Calculated properties

Formula	Space group	Method	Result
Sc$_2$Se$_3$	#70	Boltzmann equation in the hybrid HSE06	coherence fraction κ$_C$/κ$_L$ at 300 K (HSE06, BTE) 6.19 %; ratio of κ$_L$ along the most conductive direction to that along the least conductive at 300 K (Boltzmann transport, HSE06) 1.10; κ$_L$ along the lowest-κ$_L$ direction (HSE06, 300 K) 3.82 W m⁻¹ K⁻¹; mode-averaged relative phonon linewidth ⟨Γ/ω⟩ (HSE06 + BTE, 300 K) 1.44 %; average κ$_L$ at 300 K (HSE06, BTE) 4.02 W m⁻¹ K⁻¹
Li$_2$CaGeO$_4$	#121	Boltzmann equation in the hybrid HSE06	coherence fraction κ$_C$/κ$_L$ at 300 K (HSE06, BTE) 6.14 %; ratio of κ$_L$ along the most conductive direction to that along the least conductive at 300 K (Boltzmann transport, HSE06) 1.53; lattice contribution to the thermal conductivity at 300 K, minimized over direction (Boltzmann equation, HSE06 hybrid functional) 4.70 W m⁻¹ K⁻¹; mode-averaged relative phonon linewidth ⟨Γ/ω⟩ (HSE06 + BTE, 300 K) 2.35 %; average lattice thermal conductivity at 300 K (HSE06) 6.36 W m⁻¹ K⁻¹
Sm$_2$(CN$_2$)$_3$	#12	Boltzmann equation in the hybrid HSE06	coherence fraction κ$_C$/κ$_L$ at 300 K (HSE06, BTE) 2.87 %; ratio of κ$_L$ along the most conductive direction to that along the least conductive at 300 K (Boltzmann transport, HSE06) 2.05; lattice contribution to the thermal conductivity at 300 K, minimized over direction (Boltzmann equation, HSE06 hybrid functional) 5.27 W m⁻¹ K⁻¹; mode-averaged relative phonon linewidth ⟨Γ/ω⟩ (HSE06 + BTE, 300 K) 1.94 %; average κ$_L$ at 300 K (HSE06, BTE) 7.52 W m⁻¹ K⁻¹; κ$_l$,avg (HSE06, T = 300 K, grain size 20 nm) 3.04 W m⁻¹ K⁻¹
ZnCoFe$_4$O$_8$	#216	Boltzmann equation in the hybrid HSE06	coherence fraction κ$_C$/κ$_L$ at 300 K (HSE06, BTE) 3.10 %; mode-averaged relative phonon linewidth ⟨Γ/ω⟩ (HSE06 + BTE, 300 K) 2.19 %
Cu2CdSiTeSe3	Cm	Boltzmann equation in the hybrid HSE06	coherence fraction κ$_C$/κ$_L$ at 300 K (HSE06, BTE) 3.47 %; ratio of κ$_L$ along the most conductive direction to that along the least conductive at 300 K (Boltzmann transport, HSE06) 1.13; κ$_L$ along the lowest-κ$_L$ direction (HSE06, 300 K) 2.86 W m⁻¹ K⁻¹; mode-averaged relative phonon linewidth ⟨Γ/ω⟩ (HSE06 + BTE, 300 K) 3.44 %; average κ$_L$ at 300 K (HSE06, BTE) 3.09 W m⁻¹ K⁻¹